1. La4PAsSb2 (space group P2/m), +0.5% strain applied along the [001] axis: DFT (PBEsol) N(E) within ~0.2 eV of EF 0.151 states/eV per atom, strain energy per atom 0.195 meV atom⁻¹, stress along the uniaxial loading direction (positive for tension) 0.370 GPa
2. In2Ba (space group Imma), (001) biaxial strain, ε = +0.75%: DFT (PBEsol) N(E) within ~0.2 eV of EF 0.222 states/eV per atom, strain energy per atom 0.709 meV atom⁻¹, average in-plane stress (tensile positive) 0.463 GPa
3. NbWS2Se2 (space group P-6m2), lattice fixed to that of WVS2Se2: rVV10 N(E) within ~0.2 eV of EF 0.537 states/eV per atom
4. B19 IrW (space group Pmma), (100) biaxial strain, ε = -1.5%: MS1 N(E) within ~0.2 eV of EF 0.562 states/eV per atom, average Fermi velocity 6.222 10⁵ m/s, strain energy per atom 16.45 meV atom⁻¹, average in-plane stress (tensile positive) -12.49 GPa
5. Mg2Si3 (space group Pnnm): optB88-vdW (remark: doubtful) N(E) within ~0.2 eV of EF 0.455 states/eV per atom
6. CuTa2 (space group Fmmm): r2SCAN meta-GGA N(E) within ~0.2 eV of EF 0.706 states/eV per atom, average Fermi velocity 4.701 10⁵ m/s
7. SnPb2SiAs4 (space group I-4), lattice fixed to that of Cd2SnSiAs4: HSE06 hybrid DFT N(E) within ~0.2 eV of EF 0.195 states/eV per atom
8. Al3Co2Cu (space group P4/mmm): WC N(E) within ~0.2 eV of EF 0.416 states/eV per atom
9. Zn2AgZr3 (space group P4/mmm), (001) biaxial strain, ε = +0.8%: rev-vdW-DF2 N(E) within ~0.2 eV of EF 0.691 states/eV per atom
10. Ga3AlP2Sb2 (space group P3m1), -2% uniaxial strain along [11-20]: DFT-LDA N(E) within ~0.2 eV of EF 0.048 states/eV per atom
11. HgNaCsF6 (space group P312): SOGGA N(E) within ~0.2 eV of EF 1.198 states/eV per atom
12. BiScS2 (space group C2/c): r2SCAN meta-GGA N(E) within ~0.2 eV of EF 0.120 states/eV per atom
13. CuW5 (space group P4/mmm), lattice fixed to that of Nb5Cu: TM N(E) within ~0.2 eV of EF 0.616 states/eV per atom
14. ZnIrBa2N (space group P4/mmm), +1% strain applied along the [110] axis: DFT (PBEsol) N(E) within ~0.2 eV of EF 0.447 states/eV per atom, strain energy per atom 0.232 meV atom⁻¹, stress along the uniaxial loading direction (positive for tension) 0.281 GPa
15. Nb4N2SnS (space group P-6m2), lattice fixed to that of Nb4B2SnS: r2SCAN meta-GGA N(E) within ~0.2 eV of EF 0.754 states/eV per atom
16. Al4CuMo (space group P4/mmm): r²SCAN+SOC N(E) within ~0.2 eV of EF 0.447 states/eV per atom